Calculated properties

DFT-PBEsol predicts that wurtzite GaN with B on 4.17% of the cation sites ((0001) film at -1% biaxial strain, one quasi-random Ga46B2N48 cell) (remark: not checked against measurements) has a squared thickness-mode coupling factor k_t² of 0.9 %.

hybrid DFT (HSE06) predicts that w-GaN:Sc with Sc at 50% of cation sites (unstressed, disorder represented by a single Ga₂₄Sc₂₄N₄₈ quasirandom cell) (remark: not checked against measurements) has a squared thickness-mode coupling factor k_t² of 23.0 %.

DFT (r2SCAN) predicts that wurtzite AlN with Ca on 16.7% of the cation sites and Zr on 16.7% of the cation sites (stress-free, one quasi-random Al32Ca8Zr8N48 cell) (remark: the same calculation in r2SCAN+rVV10 missed its lab check) has a squared thickness-mode coupling factor k_t² of 9.4 %.

r²SCAN+rVV10 gives w-Al₀.₆₇Sc₀.₃₃N:Ga with Ga at 25% of cation sites (unstressed, disorder represented by a single Al₂₀Sc₁₆Ga₁₂N₄₈ quasirandom cell) (remark: this method missed its lab check) a squared thickness-mode coupling factor k_t² of 16.2 %.